First-principles data

With r²SCAN, we obtain for Re on the Ga site in β-Ga2O3 (space group C2/m, No. 12) (Ga site with 6 O ligands, mean bond length 2.00 Å, net spin moment 1 μB when the charge is +3 and 2 μB when it is +2) (remark: the host also self-traps holes; such energies were too low in their lab check) a vertical absorption energy for exciting a valence band electron to the defect at charge +3 of 1.40 eV.

With r²SCAN, we obtain for an O atom (bonded to 3 In and 1 Ga; to 2 In and 1 Ga without the defect; 2.55 Å from the defect) at interstitial H (charge -1; as H on metal; nearest metals In at 1.7 Å, Ga at 2.6 Å, In at 2.8 Å, In at 3.0 Å and In at 3.4 Å) in a-In-Ga-O (cation ratio In:Ga = 2:1) (remark: not checked against measurements; a learned potential made the glass; usually not the lowest form at this charge; includes a lasting rearrangement of the glass; without the cell's charged background, about 0.2 eV higher per unit of positive charge; with the core hole its sign may differ) an O 1s binding energy shift in the initial-state approximation, relative to the O mean in the pristine film of -0.65 eV and an initial-state O 1s core-level shift (CLS) from the same atom's binding energy in the pristine structure of -0.16 eV.

With LAK on r2SCAN geometries, we obtain for a Ga atom (bonded to 4 O; 4.00 Å from the defect) at an O vacancy (charge +2; the missing O was bonded to 2 In and 1 Ga; nearest metals In at 2.3 Å, Ga at 2.3 Å, In at 2.4 Å, Ga at 3.2 Å and In at 3.4 Å) in amorphous In-Ga oxide (In:Ga = 3:1) (remark: such values missed their lab check; a learned potential made the glass; includes a lasting rearrangement of the glass) a ⁷¹Ga C_Q of 20.7 MHz.

With DD-PBE0 on HSE06 geometries, we obtain for Ca on the Zr site paired with Si on the Zr site in monoclinic ZrO2 (charge -1, spin 1/2, about C1 symmetry, nucleus: Si with 4 O at 1.62 to 1.69 Å, part of the defect, 3.0 Å from the atom with the most spin) (remark: this charge is never the stable one; the isotropic part lacks core polarization) a ²⁹Si isotropic hyperfine coupling constant of 11.6 MHz and a ²⁹Si anisotropic HFCC A_aniso (A∥ = A_iso + 2A_aniso) of -0.42 MHz.

With HSE, we obtain for interstitial Au in ZnInGaO4 (space group R3m) (remark: a further charge may be stable; a lower state may be missing; the guest may have taken a host atom's site; this method missed its lab check) a q_max (stable charge states) of 3 e.

Calculations on an ordered alloy with Bi substituting for 1 of 8 As atoms in GaAs (space group F-43m, No. 216) (F-43m Ga8As7Bi cell, zero net charge, (111)[11-2] shear deformation with all other strains free to relax) with r²SCAN yield a strain energy at 21% shear strain of 91.4 meV per atom, a strain energy at 24.5% shear strain of 117.9 meV per atom, a strain energy at 28% shear strain of 145.6 meV per atom, a strain energy at 31.5% shear strain of 173.5 meV per atom, a strain energy at 35% shear strain of 200.8 meV per atom and a strain energy at 38.5% shear strain of 227.8 meV per atom.

Calculations on interfacial Pt in the Mo(110)/Ti-TiN(111) coincidence interface (Ti-terminated TiN) (area per solute 0.98 nm², supercell with 14:13 surface cells, rotation angle 0.8°, in-plane strains in TiN of 0.2% and -2.7%) with RPBE (remark: the same calculation in r2SCAN missed its lab check; an idealized interface, with no sites tried inside the TiN) yield a solute-induced change in the work of separation per solute atom in the Rice-Wang model, solute on the TiN side after fracture (negative = embrittling) of -0.66 eV.

Calculations on substitutional Au in diamond (C) (charge +1, spin 1, about C3v symmetry, nucleus: C with 3 C at 1.50 Å and 1 Au at 1.90 Å, 1.9 Å from the atom with the most spin) with r2SCAN on HSE06 geometries yield a spin density integrated over the atom's Voronoi cell of -0.002 electrons.

With r²SCAN, we obtain for a Zn atom (bonded to 4 O; 3.29 Å from the defect) at interstitial H (charge -1; as a hydroxyl; nearest metals Zn at 2.5 Å, Zn at 2.5 Å, Zn at 2.5 Å, Zn at 2.8 Å and Ga at 3.2 Å) in amorphous In-Ga-Zn oxide (In:Ga:Zn = 1:1:4) (remark: not checked against measurements; a learned potential made the glass; it may ionize in a larger cell; metals trap two of the electrons, and in HSE06 such forms are almost never as stable as charge +1; without the cell's charged background, about 0.2 eV higher per unit of positive charge; with the core hole its sign may differ) a Zn 1s binding energy shift in the initial-state approximation, relative to the Zn mean in the pristine film of -0.06 eV and an initial-state Zn 1s core-level shift (CLS) from the same atom's binding energy in the pristine structure of 0.13 eV.

Calculations on polar orthorhombic (Pca21) HfO2 with Y on 6.25% of the cation sites and compensating vacancies on 1.56% of the O sites, with the dopants filling adjacent cation planes in turn, normal to the polar phase's c axis (stress-free, Hf30Y2O63 cell, uniform polarization reversal with oxygen crossing the cation planes, through Pbcm) with HSE06 on r2SCAN+rVV10 geometries (remark: not checked against measurements) yield a barrier height for polarization switching of 184.6 meV per formula unit.

Calculations on Ni on the Si site in hafnon (HfSiO4) (dopant-favourable growth limit, (Δμ_Ni, Δμ_Si) = (-1.31, -7.1) eV with respect to the elements) with r2SCAN with HSE06 band edges (remark: a lower state may be missing; an unsure finite-size correction; not checked against measurements) yield a formation energy E_f of the defect with charge -3 for a Fermi level at the top of the valence band of 15.07 eV and a formation energy E_f of the defect with charge -4 for a Fermi level at the top of the valence band of 21.89 eV.

With r2SCAN+rVV10, we obtain for zinc blende AlN with Be on 25% of the cation sites and Hf on 25% of the cation sites (stress-free, one quasi-random Al24Be12Hf12N48 cell) (remark: not checked against measurements) an a-axis length of 4.427 Å.